| formula | theory | remark | E_b for penetration through the sheet, from the most stable site [eV] |
|---|---|---|---|
| one Ta atom on free-standing pristine monolayer 1T-SnS2 | rev-vdW-DF2 on r²SCAN+rVV10 geometries | not checked against measurements; may not be converged; a lower state that displaces an atom of the sheet isn't counted | 3.64 |
| one Nb atom on defect-free freestanding single-layer 1H-MoTe2 | RPBE on r²SCAN+rVV10 geometries | not checked against measurements; the top is a crossing of two electronic states; assumes that the spin changes freely | 3.49 |
| Zn adatom on a free-standing GaSe monolayer containing a single top-layer Se vacancy | HSE06+rVV10 on r²SCAN+rVV10 geometries | not checked against measurements; a lower state that displaces an atom of the sheet isn't counted | 2.14 |
| lone Ni atom on a substrate-free pristine GaS single layer | HSE06+rVV10 on r²SCAN+rVV10 geometries | not checked against measurements | 1.72 |
| one Rh atom on unsupported monolayer 1H-MoS2 with a 21.8° tilt boundary of pentagon-heptagon pairs, S-S bonded | r²SCAN+rVV10 | not checked against measurements; assumes that the spin changes freely; leaving the opening costs more | 1.86 |
| one W atom on free-standing pristine monolayer 1H-WSe2, at 2% biaxial tension | rev-vdW-DF2 on r²SCAN+rVV10 geometries | not checked against measurements; the top is a crossing of two electronic states; assumes that the spin changes freely; a lower state that displaces an atom of the sheet isn't counted | 3.00 |
| lone Mn atom on a substrate-free pristine GaS single layer | HSE06+rVV10 on r²SCAN+rVV10 geometries | not checked against measurements; assumes that the spin changes freely | 1.33 |
| single Ru atom on free-standing monolayer 1H-MoTe2 with one Te of the top layer substituted by O | rev-vdW-DF2 on r²SCAN+rVV10 geometries | not checked against measurements; assumes that the spin changes freely | 1.87 |
| one Ga atom on free-standing monolayer GaSe with one Se vacancy in the upper face | RPBE on r²SCAN+rVV10 geometries | not checked against measurements; may not be converged | 2.17 |
| Au single atom on defective free-standing 1H-MoTe2 monolayer with one missing Mo atom | HSE06+rVV10 on r²SCAN+rVV10 geometries | not checked against measurements; leaving the opening costs more | 2.80 |
| one Ta atom on defect-free freestanding single-layer 1H-WSe2 | rev-vdW-DF2 on r²SCAN+rVV10 geometries | not checked against measurements; the highest hop lies on one face, not in the crossing; assumes that the spin changes freely; a lower state that displaces an atom of the sheet isn't counted | 1.25 |
| one Re atom on defect-free freestanding single-layer 1H-WS2 | RPBE on r²SCAN+rVV10 geometries | not checked against measurements; assumes that the spin changes freely; a lower state that displaces an atom of the sheet isn't counted | 2.71 |
| one Rh atom on defect-free freestanding single-layer 1H-TaS2 | r²SCAN+rVV10 on rev-vdW-DF2 geometries | not checked against measurements; noisy, as this method makes the sheet falsely magnetic | 2.90 |
| one yttrium atom on an unsupported, defect-free monolayer of 1T-PtSe2 | HSE06+rVV10 on r²SCAN+rVV10 geometries | not checked against measurements; may not be converged | 2.36 |
| one Pt atom on free-standing monolayer GaS with one S vacancy in the upper face | RPBE on r²SCAN+rVV10 geometries | not checked against measurements; the path crosses beside the opening | 4.12 |
| one Mo atom on free-standing monolayer 1H-MoSe2 with one Mo vacancy | HSE06+rVV10 on r²SCAN+rVV10 geometries | not checked against measurements; leaving the opening costs more | 8.00 |
| one vanadium atom on an unsupported, defect-free monolayer of 1T-PtSe2 | rev-vdW-DF2 on r²SCAN+rVV10 geometries | not checked against measurements | 1.72 |
| one Pd atom on unsupported 1T-PtSe2 monolayer with one missing Pt atom | RPBE on r²SCAN+rVV10 geometries | not checked against measurements; may not be converged; a much deeper state that heals the lattice may be missing; the highest hop lies on one face, not in the crossing | 1.89 |
| Au single atom on defective free-standing 1H-TaS2 monolayer with one missing Ta atom | r²SCAN+rVV10 on rev-vdW-DF2 geometries | not checked against measurements; leaving the opening costs more; noisy, as this method makes the sheet falsely magnetic | 1.55 |
| Cr adatom on a free-standing GaS monolayer containing a single top-layer S vacancy | rev-vdW-DF2 on r²SCAN+rVV10 geometries | not checked against measurements | 3.16 |
| one Al atom on free-standing monolayer 1H-MoS2 with a 21.8° tilt boundary of pentagons and heptagons, with Mo-Mo bonds | RPBE on r²SCAN+rVV10 geometries | not checked against measurements; the top is a crossing of two electronic states; assumes that the spin changes freely; leaving the opening costs more | 0.35 |
| one Cu atom on free-standing pristine monolayer GaSe | rev-vdW-DF2 on r²SCAN+rVV10 geometries | not checked against measurements | 0.77 |
| one Mo atom on free-standing monolayer GaS with one S vacancy in the upper face | HSE06+rVV10 on r²SCAN+rVV10 geometries | not checked against measurements; assumes that the spin changes freely | 4.32 |
| Ir single atom on defective free-standing 1H-MoTe2 monolayer with one missing Mo atom | HSE06+rVV10 on r²SCAN+rVV10 geometries | not checked against measurements; leaving the opening costs more | 5.27 |
| one Ru atom on a free-standing octahedral (1T) SnS2 monolayer missing one S atom from its upper face | RPBE on r²SCAN+rVV10 geometries | not checked against measurements | 3.01 |
| Ru adatom on a free-standing InSe monolayer containing a single top-layer Se vacancy | HSE06+rVV10 on r²SCAN+rVV10 geometries | not checked against measurements; assumes that the spin changes freely; leaving the opening costs more | 4.04 |
| Cu adatom on a free-standing GaS monolayer containing a single top-layer S vacancy | rev-vdW-DF2 on r²SCAN+rVV10 geometries | not checked against measurements; leaving the opening costs more | 1.57 |
| one Mo atom on unsupported 1T-PtSe2 monolayer with one missing Pt atom | HSE06+rVV10 on r²SCAN+rVV10 geometries | not checked against measurements; a much deeper state that heals the lattice may be missing; leaving the opening costs more; a lower state that displaces an atom of the sheet isn't counted | 3.41 |
| Ir adatom on a free-standing GaSe monolayer containing a single top-layer Se vacancy | rev-vdW-DF2 on r²SCAN+rVV10 geometries | not checked against measurements; assumes that the spin changes freely; leaving the opening costs more | 5.65 |
| one Cr atom on defect-free freestanding single-layer 1H-MoTe2 | rev-vdW-DF2 on r²SCAN+rVV10 geometries | not checked against measurements; the top is a crossing of two electronic states; assumes that the spin changes freely | 2.89 |
| Ir/1H-MoS2 free-standing monolayer with a four-S vacancy cluster made of two adjacent empty columns (one Ir atom) | HSE06+rVV10 on r²SCAN+rVV10 geometries | not checked against measurements; assumes that the spin changes freely; leaving the opening costs more | 0.81 |
| Pd single atom on defective free-standing 1H-MoS2 monolayer with one missing Mo atom | HSE06+rVV10 on r²SCAN+rVV10 geometries | not checked against measurements; leaving the opening costs more | 0.69 |